Crystal, Symmetry, Functional, Result
epsilon-TiH2, I4/mmm, r2SCAN, "r2SCAN square-wire resistivity ρ (w = 8 nm, T = 300 K) 38.5 uOhm cm"
tetragonal Rb2CaH4, "I4/mmm, No. 139", the Bethe-Salpeter equation (on r²SCAN's bands), BSE binding energy of the lowest singlet exciton 1.117 eV; splitting between the lowest singlet and the lowest bright exciton 0.000 meV; energy difference ΔE between the first non-dark singlet state and the lowest singlet state 0.000 meV; total oscillator strength f_tot of the first bright exciton 3.42 per nm³; lowest bright exciton oscillator strength for optimally polarised light 5.1 per nm³; singlet–triplet energy gap ΔE_ST 404.6 meV
tetragonal RaNi2As2, "I4/mmm, No. 139", r2SCAN, formation energy -0.68 eV atom⁻¹
tetragonal CaRh2B2N, "I4/mmm, No. 139", r2SCAN, total magnetic moment per atom 0.00 Bohr magnetons per atom